Compound; Symmetry; Theory; Result
triclinic Ge4S7O; P1; MACE-MPA-0 (machine-learned potential); V/N 24.2 A^3/atom
SrNi3Si2; P6/mmm; DFT-PBEsol; ΔHf -0.54 eV per atom